First-principles data

TS1 in water for H3PO4, accompanied by H3O⁺, cleaving the Si-N bond of Si(OH)F2-NHSiH3 (cluster model for silicon nitride) (3 further explicit waters, etchant at 1 mol/L, its parts already together, associative path; at this point: Si-O forms) was studied in B3LYP-D4/C-PCM, where its Si–N(leaving group) distance equals 1.685 Å, its abs(ν_imag) equals 114 cm^-1, its Si···O distance for the bond being formed equals 2.373 Å and its attack angle relative to the bond to the leaving group equals 81 degrees.
the gas-phase reaction MoO2Br2 + Si(NH2)(OSiH3)3 → MoO(OSi(OSiH3)3)(NH2)Br2 (second reactant: a molecular model of an amino group on oxide; surface modeled: silicon oxynitride) was studied in ωB97X-D3(BJ) (remark: the new group bends back onto the metal, which a surface may not allow), where its r_Si–N (broken bond, product geometry) equals 4.13 Å, its Mayer bond order between the formerly bonded Si and N atoms in the product equals 0.00, its distance between the newly bonded Mo and N atoms in the product equals 1.89 Å, its product Mayer bond order for the newly created Mo–N bond equals 1.44, its distance between the newly bonded Si and O atoms in the product equals 1.64 Å and its product Mayer bond order for the newly created Si–O bond equals 1.12.
the fifth intermediate in the aqueous cleavage of the Si-N bond of SiF2-NH in the ring SiF2NH(SiH2NH)3 (a cluster model of silicon nitride) by water (helped by H3PO4) (3 further explicit waters, etchant at 1 mol/L, associative path; at this point: adduct) was studied in B3LYP-D4/C-PCM, where its Si–N(leaving group) distance equals 1.940 Å.
the second intermediate formed during Si–N scission of the Si3N4 model cluster Si(NH2)(OH)2-N(SiH3)2 by H2PO4⁻ in water (3 further explicit waters, etchant at 1 mol/L, associative path; at this point: adduct) was studied in B3LYP-D4/C-PCM, where its Si–N(leaving group) distance equals 2.025 Å.
Within B3LYP-D4/C-PCM, the second intermediate in the aqueous cleavage of the Si-N bond of Si(NHSiH3)F2-NHSiH3 (a cluster model of silicon nitride) by two HF (3 further explicit waters, etchant at 1 mol/L, its parts already together, associative path; at this point: adduct) is found to have a Si–N(leaving group) distance of 1.850 Å.
INT2, aqueous Si–N bond cleavage of silicon nitride cluster Si(NH2)2(OH)–NHSiH3 by F⁻ (2 further explicit waters, etchant at 1 mol/L, associative path; at this point: adduct) was studied in B3LYP-D4/C-PCM, where its Si–N(leaving group) distance equals 2.131 Å, its length of the new Si-F bond equals 1.709 Å and its new bond–leaving group bond angle equals 180 degrees.
the second transition state of water-phase Si-N scission in the silicon nitride model Si(NH2)2(OH)-NHSiH3 by F⁻ (1 further explicit water, etchant at 1 mol/L, associative path; at this point: H transfer) was studied in B3LYP-D4/C-PCM, where its Si–N(leaving group) distance equals 1.993 Å and its abs(ν_imag) equals 791 cm^-1.
the reactant complex of the gas-phase ligand exchange Cu(iPr-amd) + SiH(CH3)3 → CuH + Si(CH3)3(N(C(CH3)(NCH(CH3)2))(CH(CH3)2)) (singlet; iPr-amd: N,N'-diisopropylacetamidinate) was studied in ωB97X-D3(BJ), where its Si-N bond distance (bond that forms during the reaction) equals 3.91 Å and its Mayer bond order (MBO) of the Si–N bond created during the reaction equals 0.00.
TS1 for NH3-assisted Si–N hydrolysis of Si(NHSiH3)(NH2)2-NH2 (Si3N4 cluster model) in water (3 further explicit waters, etchant at 1 mol/L, associative path; at this point: Si-O forms and H transfer) was studied in B3LYP-D4/C-PCM, where its Si–N(leaving group) distance equals 1.764 Å, its abs(ν_imag) equals 745 cm^-1, its Si···O distance for the bond being formed equals 2.018 Å and its attack angle relative to the bond to the leaving group equals 85 degrees.
the second intermediate that forms as H3PO4 cleaves the Si–N bond of an aqueous SiF3-NHSi(OH)3 cluster representing silicon nitride (3 further explicit waters, etchant at 1 mol/L, associative path; at this point: adduct) was studied in B3LYP-D4/C-PCM, where its Si–N(leaving group) distance equals 1.963 Å, its length of the new Si-O bond equals 1.653 Å and its new bond–leaving group bond angle equals 86 degrees.
Within B3LYP-D4/C-PCM, TS3 for water cleavage of the Si–N bond in SiF3–NHSi(OH)3, a silicon nitride cluster model, in aqueous solution (3 further explicit waters, in pure water, associative path; at this point: H transfer) is found to have a Si–N(leaving group) distance of 1.803 Å and an abs(ν_imag) of 962 cm^-1.
the first saddle point for aqueous F⁻ etching of the Si-N bond of SiF3-NHSiH3, modelling silicon nitride (4 further explicit waters, etchant at 1 mol/L, associative path; at this point: Si-F forms) was studied in B3LYP-D4/C-PCM, where its Si–N(leaving group) distance equals 1.660 Å, its abs(ν_imag) equals 31 cm^-1, its Si···F distance for the bond being formed equals 3.212 Å and its attack angle relative to the bond to the leaving group equals 61 degrees.